trigonal GeSiCSn in P3m1, (0001) biaxial strain, ε = +0.8% by r2SCAN → E_strain 1.810 meV per atom, average in-plane normal stress (+ tensile, − compressive) 1.928 GPa
Cs6OCl4 in R-3c, +2% uniaxial strain along [0001] by r2SCAN → E_strain 1.070 meV per atom, uniaxial stress (tension positive) 0.439 GPa
trigonal CdAs2O6 in P-31m, (0001) in-plane biaxial strain of +1.5%, no out-of-plane cell relaxation by LDA → E_strain 7.014 meV per atom, average in-plane normal stress (+ tensile, − compressive) 6.647 GPa
monoclinic Nb4AsP3 in Cm, (100) in-plane biaxial strain of +1.6%, no out-of-plane cell relaxation by PBE → E_strain 11.03 meV per atom, average in-plane normal stress (+ tensile, − compressive) 6.821 GPa
cubic Sr2TiSnO6 in Fm-3m, uniaxial [110] strain of -2.4% by PBE → E_strain 5.646 meV per atom, uniaxial stress (tension positive) -5.698 GPa
trigonal CdZn5S5Se in P3m1, (10-10) biaxial strain, ε = +0.8% by Stillinger-Weber (force field) → E_strain 1.125 meV per atom, average in-plane normal stress (+ tensile, − compressive) 1.040 GPa
Zr2Br3Cl5 in P1, -2% biaxial strain in the (001) plane by LDA → E_strain 2.457 meV per atom, average in-plane normal stress (+ tensile, − compressive) -0.772 GPa
rock-salt ZnO, (001) biaxial strain, ε = +1% by HSE06 (remark: doubtful: it includes the strain energy of another functional's geometry) → E_strain 1.375 meV per atom